{"compound": "La4Pt3Cu", "space_group": "Pmm2", "system": "Al substituting for Pt (site 3 of 3), 1 in 12", "method": "DFT-HSE06", "electronic density of states near the Fermi level (within about 0.4 eV) [states/eV per atom]": 0.663}